Calculated properties

crystal  system  theory  remark  result
a-InGaZnO4  O atom (bonded to 2 Ga and 1 Zn at 1.85 to 1.95 Å) (the lower in coupling of 2 such), defect-free, melt-quenched sample 8  r²SCAN with semicore states  such values missed their lab check; a learned potential made the glass  ¹⁷O quadrupole coupling constant (C_Q) 3.82 MHz
hydroxylated α-cristobalite SiO2(101) (single silanols, 4.9 OH/nm²)  surface O atom (bonded to H and Si, and to Al of the adsorbate; level with the adsorbate-free surface's top heavy atom) beside the adsorbed product of the step O-AlMe(OiPr)* + H2O → O-Al(OH)(OiPr)* + CH4 (earlier: AlMe2(OiPr) monomer binds at O-H and loses Me as CH4), adsorption density 0.61 nm⁻²  PBEsol ΔSCF on r²SCAN+rVV10 geometries  its lab check passed, but had no case like this; the product may have lower forms  EB(O 1s) (adsorbate-free surface E_vac = 0, calibrated to one experimental line) 540.04 eV; O 1s binding energy shift relative to the substrate peak 2.10 eV